{"compound": "NbI5 + HCOOH → Nb(HCOO)I4 + HI protolysis transition state in the gas phase", "system": "singlet pathway", "method": "ωB97X-D3(BJ)", "H-I distance (forming bond) [Å]": 1.61, "H-I Mayer bond order (forming bond)": 0.95}
{"compound": "the transition state of the gas-phase protolysis TiI4 + CH3OH → Ti(CH3O)I3 + HI", "system": "singlet path", "method": "ωB97X-D3(BJ)", "H-I distance (forming bond) [Å]": 1.77, "H-I Mayer bond order (forming bond)": 0.68}
{"compound": "the transition state of the gas-phase protolysis HfI4 + N2H4 → Hf(NH2NH)I3 + HI", "system": "singlet path", "method": "ωB97X-D3(BJ)", "H-I distance (forming bond) [Å]": 1.76, "H-I Mayer bond order (forming bond)": 0.74}